Calculated properties

We ran an independent-particle absorption spectrum with spin-orbit coupling (r²SCAN, with HSE06's shift) on MgZrN₂ (I4₁/amd, no. 141) (gap: HSE06, wavelength: 589, thickness: 500) and found that its calculated SOC-included offset of the absorption edge above E_g is 1.02 eV, its n(589 nm) with SOC is 2.94 and its birefringence Δn at 589 nm including spin-orbit coupling is 0.089.